Computed values

crystal	symmetry	system	functional	remark	result
alpha-quartz SiO₂	P3₂21, No. 154	C_Si–Mg_Si center, spin-1/2 center with charge -1 and roughly C1 symmetry	PBEsol on HSE06 geometries	-	combined contribution of all carbon atoms to the net spin magnetisation 0.00 electrons; combined contribution of all magnesium atoms to the net spin magnetisation 0.00 electrons; combined contribution of all oxygen atoms to the net spin magnetisation 1.00 electrons; combined contribution of all silicon atoms to the net spin magnetisation 0.00 electrons
3C-SiC	F4̄3m, No. 216	V_C–V_C center, 3C phase, +1 charge state, spin-1/2 state, near-Cs symmetry	r2SCAN on HSE06 geometries	-	combined contribution of all carbon atoms to the net spin magnetisation 0.35 electrons; combined contribution of all silicon atoms to the net spin magnetisation 0.65 electrons
β-Si₃N₄	-	C_N–V_N center, net charge +1, electron spin 1/2, host N sites with 3 bonds to Si averaging 1.74 Å and 3 averaging 1.74 Å, symmetry close to C1	r2SCAN on HSE06 geometries	this charge is never the stable one	combined contribution of all carbon atoms to the net spin magnetisation 0.77 electrons; combined contribution of all nitrogen atoms to the net spin magnetisation 0.20 electrons; combined contribution of all silicon atoms to the net spin magnetisation 0.03 electrons
C	Fd-3m	F on C's site, charge +2, spin 1/2, about C3v symmetry	DD-PBE0 on HSE06 geometries	-	combined contribution of all carbon atoms to the net spin magnetisation 0.94 electrons; combined contribution of all fluorine atoms to the net spin magnetisation 0.06 electrons
monoclinic HfO2	P21/c	interstitial C, charge +1, spin 1/2, about C1 symmetry	hybrid DFT (HSE06)	-	combined contribution of all carbon atoms to the net spin magnetisation 0.61 electrons; combined contribution of all hafnium atoms to the net spin magnetisation 0.10 electrons; combined contribution of all oxygen atoms to the net spin magnetisation 0.28 electrons
zincblende SiGe	-	C_Si–V_Si center, chemically ordered alloy, defect charge -1, total spin 1/2, approximate point group Cs	PBEsol on HSE06 geometries	the ground state is unsure; may be spin-contaminated	combined contribution of all carbon atoms to the net spin magnetisation 0.00 electrons; combined contribution of all germanium atoms to the net spin magnetisation 0.60 electrons; combined contribution of all silicon atoms to the net spin magnetisation 0.40 electrons
diamond cubic Si	Fd-3m	C on Si's site next to N on Si's site, charge 0, spin 1/2, about C3v symmetry	hybrid DFT (HSE06)	sensitive to the k-mesh	combined contribution of all carbon atoms to the net spin magnetisation 0.57 electrons; combined contribution of all nitrogen atoms to the net spin magnetisation 0.01 electrons; combined contribution of all silicon atoms to the net spin magnetisation 0.42 electrons
Si₂N₂O	Cmc2₁, No. 36	C_N–V_N center, spin-1/2 center with charge +3 and roughly C1 symmetry	r2SCAN on HSE06 geometries	-	combined contribution of all carbon atoms to the net spin magnetisation 0.79 electrons; combined contribution of all nitrogen atoms to the net spin magnetisation 0.10 electrons; combined contribution of all oxygen atoms to the net spin magnetisation 0.07 electrons; combined contribution of all silicon atoms to the net spin magnetisation 0.03 electrons